Sr2PdAuZn2 in Pmc21 by r2SCAN -> formation energy -0.59 eV per atom
Mg3La3AuIn2 in P-62m by HSE06 (remark: doubtful: it includes the strain energy of another functional's geometry) -> formation energy -0.59 eV per atom
La2YScO6 in P-6m2 by PBEsol -> formation energy -3.28 eV per atom
Sc8FeCu2 in C2/m by HSE06 (remark: doubtful: it includes the strain energy of another functional's geometry) -> formation energy -0.10 eV per atom